Calculated properties

TaV<sub>5</sub>C<sub>4</sub> [C2/m, no. 12] / OFR2 / density of states within about 0.2 eV of the Fermi level 0.578 states/eV per atom
CdHg3STe3 [R3m], In substituting for Cd, 1 in 4 / r2SCAN / theoretical gap between filled and empty levels 0.000 eV
CaLaPd4Ga2, (11-20) film, about 9 Å thick, with Ba for the outermost Ca / r2SCAN / work function 2.94 eV
Au3Sn2Sb2 [C2/m], Pd substituting for Au (7-fold site), 1 in 12 / PBEsol / substitution energy -0.65 eV
Ta7GeCo4 [Immm], close pair / r2SCAN / shortest distance between the two Ge atoms 3.066 Å
Zr<sub>4</sub>Ru<sub>3</sub>Rh [Amm2, no. 38] / r2SCAN+rVV10 / volume 17.6 Å³ per atom
CsCl-type CoFe / HSE03 / density of states within about 0.4 eV of the Fermi level 0.157 states/eV per atom / spin polarisation near the Fermi level 52.39 % / largest spin moment on one atom 3.330 μB [measured: ordered moment = 3 μB (CuZn type, for Fe, ordered state)]
Zr<sub>4</sub>Bi<sub>3</sub> [I-43d, no. 220], tin incorporated on the bismuth sublattice, 1 out of 12 / LDA (remark: doubtful: it includes the strain energy of another functional's geometry) / substitution energy -0.37 eV
Li2Ti6O13 [C2/m], Ta substituting for Ti (site 2 of 3), 1 in 12 / WC (remark: doubtful: it includes the strain energy of another functional's geometry) / substitution energy 1.21 eV
ordered Hf<sub>0.6</sub>Zr<sub>0.4</sub>Se<sub>2</sub> [C2/m, no. 12] / MACE-MPA-0+D3(BJ) (machine-learned potential) / shear modulus (Hill average) 24.68 GPa / Young's modulus (Hill average) 58.31 GPa / Poisson's ratio (Hill average) 0.181
BaCuSn [C2/m, no. 12], (010) face, thickness t = 8.7 Å / r2SCAN / work function 3.26 eV
Sr2VN3 [C2/c], Ti substituting for V, 1 in 4 / HSE06 (remark: doubtful: it includes the strain energy of another functional's geometry) / substitution energy 1.54 eV